Computed values

r²SCAN+SOC run on Nb₂Mo₃ in C2/m, no. 12 finished: calculated band gap = 0.00 eV
DFT (LDA) run on Al5BN4P2 in P3m1, S substituting for P (3-fold site), 1 in 8 finished: lattice parameter a = 3.151 Å, cell parameter along the c axis = 16.37 Å, average distance from the dopant site to its 3 nearest neighbors = 1.998 Å, relative change in volume per atom = -0.146 %
r²SCAN+rVV10 run on TiMoC(112̄0) slab in P3m1, no. 156, 6.0 Å slab finished: DOS within ~0.2 eV of E_F = 0.806 states/eV per atom
hybrid DFT (HSE06) run on AlBN₂ in R3m, no. 160 finished: calculated band gap = 4.41 eV